Calculated properties

r2SCAN on HSE06 geometries gives the Ge–S complex (GeAl–SN) in AlN (charge -1, spin 1/2, about Cs symmetry, nucleus: N with 4 Al at 1.86 to 1.92 Å, 3.11 Å from the atom with the most spin, mean of 2 alike) a quadrupolar coupling constant CQ for nitrogen-14 of 0.27 MHz and a local spin population from Voronoi analysis of 0.021 electrons.

G0W0@ωB97X-D3(BJ)//ωB97X-D3(BJ) gives gaseous YCp2(SiH3) (name: bis(cyclopentadienyl)(silyl)yttrium) (remark: not checked against measurements) a binding energy of occupied level 13 counted down from the HOMO, degenerate levels counted once of 26.9 eV and a binding energy of occupied level 14 counted down from the HOMO, degenerate levels counted once of 31.8 eV.